Computed values

PBE0-D3(BJ)/SMD//B3LYP-D4 predicts that the aqueous Si-Si cleavage reaction between NH3 and the Si(OH)3-SiH3 cluster model of silicon (extra explicit waters: 3, etchant: 1 M, mechanism: associative) (remark: this method missed its lab check; the change with temperature is unreliable) has a lg(k/s⁻¹) per bond from Eyring theory at 80 °C and c(etchant) = 1 mol/L of -3.1.
ωB97M-V/C-PCM//B3LYP-D4 predicts that Si–N bond cleavage in the silicon nitride cluster model Si(NH2)3-NHSiH3 by two HF molecules in aqueous solution (3 additional explicit water molecules, 1 M preassociated etchant, associative pathway) (remark: this method missed its lab check; the change with temperature is unreliable; probably overstates the barrier, as another protonated group would leave first; ωB97M-V's Si-N barriers are far below those from measured etch rates) has a log10(k_Eyring/s⁻¹) per bond at 80 °C with 1 mol/L pre-associated etchant of 6.4.
r2SCAN-D4/SMD//B3LYP-D4 predicts that the aqueous oxidation of the Ge-Ge bond of GeH3-GeH3 (a cluster model of germanium) by HO2⁻ (3 additional explicit water molecules, 1 M etchant, single-step oxidation) (remark: this method missed its lab check; the change with temperature is unreliable; ωB97M-V's barriers for Ge and SiGe are far above those from measured etch rates) has a lg(k/s⁻¹) per bond from Eyring theory at 80 °C and c(etchant) = 1 mol/L of -0.4.
LC-ωPBE-D3(BJ)/SMD//B3LYP-D4 gives the aqueous cleavage of the Si-Si bond of SiH(GeH3)(SiH3)-SiH3 (a cluster model of SiGe) by HF (3 further explicit waters, etchant at 1 mol/L, associative path) (remark: this method missed its lab check; the change with temperature is unreliable) a lg(k/s⁻¹) per bond from Eyring theory at 80 °C and c(etchant) = 1 mol/L of -8.2.
ωB97M-V/C-PCM//B3LYP-D4 gives the aqueous cleavage of the Sn-O bond of Sn(OH)3-OZn(OH)(H2O)2 (a cluster model of an oxide of In, Ga, Zn or Sn, such as IGZO or ITO) by HF2⁻ (microsolvated by 3 extra waters, 1 mol/L etchant, metal binds the entering ligand first) (remark: this method missed its lab check; the change with temperature is unreliable; the metal has fewer neighbors than in many solids, so may react far more easily than its film; the metal may hold too few waters; ωB97M-V's barriers on metals are below measured ones; forms with a further bridge, which can be much lower, were left out) a lg(k/s⁻¹) per bond from Eyring theory at 80 °C and c(etchant) = 1 mol/L of 0.4.
ωB97M-V/C-PCM//B3LYP-D4 predicts that aqueous-phase scission of the silicon–oxygen bond in Si(OH)3-OSi(OH)3 (a molecular model for SiO2) by the HF2⁻ ion (extra explicit waters: 6, etchant: 1 M, mechanism: associative) (remark: this method missed its lab check; the change with temperature is unreliable) has a lg(k/s⁻¹) per bond from Eyring theory at 80 °C and c(etchant) = 1 mol/L of 4.7.
ωB97M-V/C-PCM//B3LYP-D4 predicts that the aqueous reaction of HCl with the Si model cluster SiH3-SiH3 that cleaves its Si–Si bond (3 extra explicit H2O, [preassociated etchant] = 1 M, direct route, no adduct) (remark: this method missed its lab check; the change with temperature is unreliable) has a log10(k_Eyring/s⁻¹) per bond at 80 °C with 1 mol/L pre-associated etchant of -8.9.
r2SCAN-D4/SMD//B3LYP-D4 gives the aqueous cleavage of the Hf-O bond of Hf(OH)3-OZr(OH)3 (a cluster model of doped or mixed HfO2) by OH⁻ (hydrolysis in 1 M etchant with 3 extra explicit solvent waters) (remark: this method missed its lab check; the change with temperature is unreliable; the metal has fewer neighbors than in many solids, so may react far more easily than its film; the metal may hold too few waters; ωB97M-V's barriers on metals are below measured ones; forms with a further bridge, which can be much lower, were left out) a lg(k/s⁻¹) per bond from Eyring theory at 80 °C and c(etchant) = 1 mol/L of 6.1.